Within GGA-PBE, Ni3FeAg2O8 [R-3m] (remark: doubtful) is found to have a formation energy of -0.80 eV per atom.
Pb4SSeTe2 [Pmm2] was studied in GGA-PBE, where its formation energy equals -0.45 eV per atom.
Within SCAN, MgVF5 [C2/c] (remark: doubtful: it includes the strain energy of another functional's geometry) is found to have a formation energy of -3.47 eV per atom.
Within PET-OMat-S (machine-learned potential), ordered Sc0.8Al0.2N [C2/m] is found to have a formation energy of -1.77 eV per atom.
Within GGA-PBE, SnCs2I6 [Fm-3m] is found to have a formation energy of -1.06 eV per atom.
Within PBE+D3(BJ), a sheet of NbMoSe4 [Cm] (1 layer) is found to have a formation energy of -0.63 eV per atom.
VMo2WS8 [Pmm2] was studied in PBE+D3(BJ), where its formation energy equals -0.99 eV per atom.
WHfN2 [P-3m1] was studied in SevenNet-0 (machine-learned potential), where its formation energy equals -0.87 eV per atom.
InAl2Sc3N6 [Cm] was studied in GGA-PBEsol, where its formation energy equals -1.33 eV per atom.
Within MACE-MPA-0 (machine-learned potential), InBP2 [P3m1] is found to have a formation energy of 0.16 eV per atom.
WSSe [R3m] was studied in SCAN (remark: doubtful: it includes the strain energy of another functional's geometry), where its formation energy equals -0.67 eV per atom.
Within rev-vdW-DF2, a two-dimensional (2D) nanosheet of Fe2PCl [P4mm] (1-layer slab) is found to have a formation energy of -0.06 eV per atom.